DFT results

At the hybrid DFT (HSE06) level, Cs3In2I5 (space group C2/m) shows a theoretical lowest direct bandgap of 3.373 eV.
At the WC level, sodium bismuth tin oxide (NaBiSn$_{2}$O$_{6}$) (space group R3) shows a theoretical lowest direct bandgap of 2.605 eV.
At the DFT-PBEsol level, IrSiTe (space group P2$_{1}$/c) (remark: doubtful) shows an ε(0) of 25.
According to r²SCAN+SOC, molybdenum nitride (Mo$_{4}$N$_{3}$) (space group R$\bar{3}$m) has an electronic density of states near the Fermi level (within about 0.2 eV) of 0.577 states/eV per atom.
According to HSE12, CV$_{2}$ (space group P$\bar{3}$m1) (remark: doubtful) has a mean carrier speed at the Fermi energy of 3.095 10⁵ m/s.
At the hybrid DFT (HSE06) level, ordered Cd$_{0.25}$Zn$_{0.75}$S$_{0.25}$Se$_{0.75}$ (space group P3m1) (remark: doubtful: it includes the strain energy of another functional's geometry) shows an E$_{form}$ of -0.8 eV atom⁻¹.
At the DFT-PBEsol level, calcium hexafluoroplumbate (space group R$\bar{3}$) (remark: doubtful: it relaxed to a cell whose proportions differ from the given one's by over 8%) shows an average electron effective mass of 1.02 mₑ.
According to DD-r²SCANH, CrBr$_{2}$Cl (space group P1) has a theoretical band gap E$_{g}$ of 3.5 eV.
According to hybrid DFT (HSE06), ScRhPdCd intermetallic (space group F$\bar{4}$3m) has a lowest zone-centre optic mode frequency (negative when imaginary) of 134.4 1/cm.
At the hybrid DFT (HSE06) level, AuBO$_{2}$ (space group Fmmm) shows an average electron effective mass of 0.87 mₑ.
At the DFT-PBEsol level, ordered Nb$_{3}$Al$_{0.5}$Ga$_{0.5}$ (space group Pm$\bar{3}$) shows an E$_{form}$ of -0.2 eV atom⁻¹.
According to DSH, RbScGeCl6 (space group P312) (-2.25% biaxial strain in the (10-10) plane) has a theoretical band gap E$_{g}$ of 6.3 eV.
According to DFT-PBEsol, Sr$_{2}$TeH$_{2}$ (space group I4/mmm) has a harmonic mean of the directional hole effective masses of 0.593 mₑ, a G$_{VRH}$ of 24.01 GPa, a VRH Young's modulus of 59.87 GPa, a C$_{11}$ of 92.81 GPa and a C$_{12}$ of 14.61 GPa.
According to vdW-DF-cx, Li3Lu3ZnAg2 (space group P-6) (remark: doubtful: it includes the strain energy of another functional's geometry) has an enthalpy of mixing ΔH$_{mix}$ from the P$\bar{6}$2m end members LiLuZn and LiLuAg of 1.882 meV per atom.
According to DFT-PBEsol, cadmium mercury manganese sulfide (CdHg$_{2}$MnS$_{4}$) (space group Cm) (remark: not the ground state) has a net magnetization of 0.6 μB per atom.
At the DFT-PBEsol level, silver niobium selenide (Ag$_{3}$NbSe$_{4}$) (space group P$\bar{4}$3m) shows an ε(0) of 6.
At the MS-PBEl level, InSiO3 (space group P-31m) shows an atomic volume of 14 Å^3/atom.
According to DFT-PBEsol, ordered In$_{0.5}$Ga$_{0.5}$As$_{0.5}$Sb$_{0.5}$ (space group P2$_{1}$/m) has a lowest zone-centre optic mode frequency (negative when imaginary) of 16.92 1/cm.
At the DFT-PBEsol level, CoCu$_{5}$ intermetallic (space group P4/mmm) shows a lowest zone-centre optic mode frequency (negative when imaginary) of 92.17 1/cm.
At the rVV10 level, TiWSe$_{3}$Te (space group P3m1) (-4.5% biaxial strain parallel to (0001), zero out-of-plane strain) shows an electronic density of states near the Fermi level (within about 0.4 eV) of 0.445 states/eV per atom, a strain-induced change in total energy of 45.86 meV per atom and a direction-averaged in-plane stress σ$_{ip}$ (positive for tension) of -7.532 GPa.
According to DFT (LDA), ordered SrSe$_{0.25}$S$_{0.5}$Te$_{0.25}$ (space group Pmmm) (remark: doubtful: it includes the strain energy of another functional's geometry) has an E$_{form}$ of -2.1 eV atom⁻¹.
According to AM05, CdSiF$_{6}$ (space group R$\bar{3}$) has a lowest zone-centre optic mode frequency (negative when imaginary) of 129.9 1/cm.
According to r²SCAN+D4, Ag$_{2}$CuC$_{3}$N$_{3}$S$_{3}$ (space group Cm) (remark: doubtful: it includes the strain energy of another functional's geometry) has an E$_{form}$ of 0.2 eV atom⁻¹.
According to rVV10, InSiS$_{3}$ (space group C2/m) has a bulk modulus B of 30 GPa.
According to MACE-MPA-0 (machine-learned potential), Y$_{2}$PdGa intermetallic (space group P4/mmm) (remark: without LO-TO splitting) has a highest-frequency Γ mode without LO–TO splitting of 146 1/cm.
According to DFT (LDA), Rb2ZrCl2Br4 (space group C2/m) (-2% uniaxial strain along [010]) has a theoretical band gap E$_{g}$ of 2.7 eV.
At the DFT (r2SCAN) level, PdPt$_{5}$ intermetallic (space group C2/m) (remark: without LO-TO splitting) shows a highest-frequency Γ mode without LO–TO splitting of 204 1/cm.
At the DFT-PBEsol level, ordered YP$_{0.25}$Sb$_{0.75}$ (space group Cmmm) (remark: without LO-TO splitting) shows a highest-frequency Γ mode without LO–TO splitting of 234 1/cm.
According to DFT (r2SCAN), Al$_{6}$PAs$_{4}$Sb (space group P3m1) has a density of 3.619 g/cm³, an average distance from each atom to its closest neighbor of 2.459 angstrom, a cell parameter a of 4.037 angstrom, a cell length c of 19.97 angstrom and a mean distance d$_{avg}$ of the 4 nearest atoms from the Al site of 2.482 angstrom.
According to mBEEF, SrGeTa2O8 (space group C2/m) (remark: doubtful) has an average electron effective mass of 1.98 mₑ.
According to EAM (force field), Co$_{5}$PtNi$_{2}$ intermetallic (space group I4/mmm) has a G$_{VRH}$ of 62.47 GPa, a VRH Young's modulus of 168.6 GPa, a maximum phonon frequency at Γ (simulation cell) of 307.2 1/cm, an enthalpy of mixing ΔH$_{mix}$ from the Pm$\bar{3}$m end members Co$_{3}$Ni and Pt$_{3}$Ni of -45.51 meV per atom, a Poisson's ratio from the Hill-averaged bulk and shear moduli of 0.349 and a polycrystalline longitudinal sound velocity of 4.928 km s⁻¹.
At the DFT-PBEsol level, ordered In$_{0.75}$Ga$_{0.25}$P$_{0.75}$As$_{0.25}$ (space group Pm) (-0.75% (001) biaxial strain) (remark: without LO-TO splitting) shows a highest-frequency Γ mode without LO–TO splitting of 347 1/cm.